Simulation summary

HSE06 ΔSCF on r2SCAN+rVV10 geometries run on Si(100)-2×1 surface saturated with H–Si–Si–OH dimers, all oriented the same way within a row, C atom (in C2H2; bonded to H and C, and to Si of the surface; one of 2 alike) of reacted C2H2 (inserted into a surface Si-Si bond), adsorbed at a surface density of 0.85 × 10¹⁴ per cm² (remark: not checked against measurements; the surface is metastable, as it has a lower form; other products may be lower; less sure, as electrons probably drifted into a level that the hole pulls down) finished: C 1s CLS vs. gaseous C₂H₂ (C site bonded to H and C) = -3.11 eV
LAK on r2SCAN geometries run on amorphous oxide of Ga and Zn in the atomic ratio 1:1, Zn atom (bonded to 4 O; 3.40 Å from the defect) at an O vacancy (charge +2; the missing O was bonded to 2 Ga and 1 Zn; nearest metals Ga at 1.9 Å, Zn at 2.0 Å, Ga at 2.7 Å, Ga at 3.3 Å and Zn at 3.4 Å) (remark: such values missed their lab check; a learned potential made the glass) finished: ⁶⁷Zn quadrupolar coupling constant C_Q = -22.7 MHz
r2SCAN ΔSCF on r2SCAN+rVV10 geometries run on clean Pt(111) surface, surface Pt atom (bonded to 9 Pt, and to F of the adsorbate; level with the adsorbate-free surface's top heavy atom) beside the adsorbed product of the step MoF6 → MoF5* + F*, adsorbed at a surface density of 0.94 × 10¹⁴ per cm² (remark: its lab check passed, but had no case like this; the program warned about the relaxation's electronic state; the product may have lower forms) finished: binding energy of the Pt 4f7/2 photoemission line (zero at the Fermi level, calibrated using one measured line) = 71.51 eV, Pt 4f7/2 CLS relative to the substrate component = 0.45 eV, initial-state term of ΔEB(Pt 4f7/2) relative to the substrate line = 0.36 eV, core-hole screening contribution to the Pt 4f7/2 BE shift relative to the substrate signal = 0.09 eV
r2SCAN+rVV10 run on one Sn adatom on adsorbate-free wurtzite ZnO(101̄0) finished: nearest O neighbor distance in the transition-state geometry of the most favorable hop = 2.17 Å, height h at the TS of the most favorable hop, above the top atom of the clean surface = 1.68 Å, Bader partial charge at the lowest-barrier hop's transition state = 0.78 e, magnitude of the adatom's Hirshfeld magnetic moment (spin only) at the easiest hop's transition state = 0.44 Bohr magnetons
r2SCAN+rVV10//rev-vdW-DF2 run on reaction Si2Cl6* → 2 SiCl3* on Si-terminated PtSi(011) (axes b < a < c) precovered with 5.7 Cl per nm², surface cell area 1.58 nm² (remark: the same calculation in rev-vdW-DF2 missed its lab check on clean surfaces' barriers; the layer rearranges into a higher form than its reference, and a lower one may exist; a lower path, on which other bonds change too, may exist; the clean surface's value is doubtful; it binds differently on the clean surface) finished: change in apparent activation energy relative to the clean surface, both measured from the gas phase = 3.76 eV
r2SCAN+rVV10 run on tetragonal (P42/nmc) ZrO2 with Sc on 3.12% of the cation sites and H on 1.56% of the anion sites, stress-free, one quasi-random Zr31ScO63H cell finished: effective number of nearest neighbors of Sc = 6.7, mean bond length at Sc sites = 2.155 Å, effective number of nearest neighbors of Zr = 6.7, mean bond length at Zr sites = 2.155 Å, effective number of nearest neighbors of O = 3.4, mean bond length at O sites = 2.155 Å
harmonic transition-state theory on r2SCAN+rVV10//rev-vdW-DF2 run on the reaction Ir(acac)(CO)2* → Ir(CO)2* + acac* on Ir(111) precovered with 5.0 C2H5 per nm², 1.61 nm² cell, acac: acetylacetonate (remark: the same calculation in rev-vdW-DF2 missed its lab check on clean surfaces' barriers; DFT didn't follow the whole path; may be too fast, as any rise to the separated fragments isn't counted) finished: log10 k_fwd (s⁻¹) at 200 °C = -20.6, log10 k_fwd (s⁻¹) at 300 °C = -14.9, log10 k_fwd (s⁻¹) at 400 °C = -11.0, log₁₀ of the reaction probability per gas-surface collision at 300 °C, without blocking by the layer = -17.1
HSE06-D3(BJ)//r2SCAN+rVV10 with a CCSD(T) cluster correction run on β-Si₃N₄(0001) with 6.0 NH and 6.0 Si-H per nm², etch step (*N)2(*NH)SiH + HF(g) + NH3(g) → (*N)(*NH)SiHF + *NH + NH3(g) (HF breaking the Si-N back bond (to *N), with NH3 as the proton's relay), 1.50 nm² surface cell (remark: not checked against measurements) finished: combined adsorption energy E_ads of both molecules in the pre-reaction complex (negative if favourable) = -0.96 eV, net energy change from isolated reactants to isolated products = 0.07 eV, relative energy of the adsorbed product state (separated reactants = 0) = -0.23 eV
rev-vdW-DF2 run on bare hexagonal La2O3(0001), ordered monolayer of the thiol C4H10S (R-SH → RS* + H*, R = butyl, H* on a surface anion) (remark: not checked against measurements; a small difference, which magnifies errors; at one density or more, includes a rearrangement of the surface) finished: energy change per molecule added on taking the packing density from 2.99 to 3.74 per nm² (negative if energy is released) = -2.7 eV, energy change per molecule added on taking the packing density from 3.74 to 4.99 per nm² (negative if energy is released) = 0.2 eV
HSE06 run on alpha-alumina, pair made of carbon replacing aluminum and zirconium replacing aluminum, charge -1, spin 1/2, about C1 symmetry, nucleus: O with 1 C at 1.28 Å and 3 Al at 1.90 to 2.23 Å, 1.28 Å from the atom with the most spin (remark: this charge is never the stable one) finished: Fermi contact hyperfine coupling a_iso of ¹⁷O = -9.51 MHz, anisotropic ¹⁷O hyperfine coupling constant b (A∥ = a + 2b) = -15.7 MHz, net spin within the atom's Voronoi cell = 0.082 electrons, Ns↑ − Ns↓ in the atom's PAW sphere = 0.001 electrons, p contribution to the site's PAW-sphere spin magnetisation = 0.047 electrons
r2SCAN run on rutile GeO2 (P42/mnm), Al on Ge's site next to F on O's site, in its lowest form at each charge (remark: not checked against measurements) finished: lowest principal elastic dipole moment at charge 0 (positive sign: defect expands the lattice) = -2.9 eV, median of the three elastic dipole tensor eigenvalues for the defect with charge 0 (positive when the crystal tends to expand) = -0.7 eV, maximum eigenvalue of the elastic dipole tensor Pij for q = 0 (positive = expansive) = 5.5 eV
LDA on r2SCAN+rVV10 geometries run on a shorted capacitor of polar (Pca21) Hf0.5Zr0.5O2 (001) between RuAl(110) electrodes, 8 cation planes thick, ordered alloy, CsCl-type RuAl strained to fit the film, abrupt single-domain model, polarization counted from cubic fluorite, with 1/2 H added for each outermost cation at its top interface (remark: not checked against measurements) finished: difference in average electron barrier height of the two interfaces (polarization up minus down) = 0.16 eV, net energy change on reversing the polarization from down to up = 0.05 J m⁻²